{"formula": "bare monoclinic HfO2(-111)", "case": "surface Hf atom (bonded to 6 O, and to N of the adsorbate; 0.9 Å below the adsorbate-free surface's top heavy atom) beside reacted SiH2(NHtBu)2 (split into C4H12NSi (on Hf and O) and C4H10N (on Hf)), coverage 0.76 per nm²", "xc": "HSE06 ΔSCF on r²SCAN+rVV10 geometries", "remark": "its lab check passed, but had no case like this; other products may be lower; less sure for a transition metal in a compound", "core-level Hf 4f7/2 binding-energy shift (relative to the substrate's own line) [eV]": 0.31}
{"formula": "surface-hydroxylated (0001) α-Al₂O₃ (areal density of bridging OH = 15.3 nm⁻²)", "case": "Hf atom (in Br3Hf; bonded to 3 Br, and to 3 O of the surface) of the adsorbed product of the step O-H* + HfBr4 → O-HfBr3* + HBr, adsorbate coverage of 0.73 per nm²", "xc": "r²SCAN ΔSCF on r²SCAN+rVV10 geometries", "remark": "not checked against measurements; the product may have lower forms; less sure for a transition metal in a compound", "core-level Hf 4f7/2 binding-energy shift (relative to Hf bonded to 4 Br in gaseous HfBr4) [eV]": -2.85, "initial-state part of the Hf 4f7/2 shift (relative to Hf bonded to 4 Br in gaseous HfBr4) [eV]": -2.15, "final-state (screening) part of the Hf 4f7/2 shift (relative to Hf bonded to 4 Br in gaseous HfBr4) [eV]": -0.70}
{"formula": "OH-terminated amorphous SiO₂ (4.1 OH nm⁻²)", "case": "Hf atom (in Cl3Hf; bonded to 3 Cl, and to 2 O of the surface) of the adsorbed product of the step O-H* + HfCl4 → O-HfCl3* + HCl, adsorbate coverage of 0.69 per nm²", "xc": "r²SCAN ΔSCF on r²SCAN+rVV10 geometries", "remark": "not checked against measurements; one small patch, and a learned potential made the glass; the surface is metastable, as it has a lower form; the product may have lower forms; less sure for a transition metal in a compound", "core-level Hf 4f7/2 binding-energy shift (relative to Hf bonded to 4 Cl in gaseous HfCl4) [eV]": -1.06, "initial-state part of the Hf 4f7/2 shift (relative to Hf bonded to 4 Cl in gaseous HfCl4) [eV]": -0.48, "final-state (screening) part of the Hf 4f7/2 shift (relative to Hf bonded to 4 Cl in gaseous HfCl4) [eV]": -0.58}
{"formula": "(10-10)-oriented β-Si₃N₄ with surface concentrations of 4.5 × 10¹⁴ NH₂/cm² and 4.5 × 10¹⁴ NH/cm²", "case": "Hf atom (bonded to 4 Cl, and to 2 N of the surface) of intact adsorbed HfCl4, adsorbate coverage of 0.76 per nm²", "xc": "r²SCAN ΔSCF on r²SCAN+rVV10 geometries", "remark": "not checked against measurements; less sure for a transition metal in a compound", "core-level Hf 4f7/2 binding-energy shift (relative to Hf bonded to 4 Cl in gaseous HfCl4) [eV]": -3.14, "initial-state part of the Hf 4f7/2 shift (relative to Hf bonded to 4 Cl in gaseous HfCl4) [eV]": -2.09, "final-state (screening) part of the Hf 4f7/2 shift (relative to Hf bonded to 4 Cl in gaseous HfCl4) [eV]": -1.05}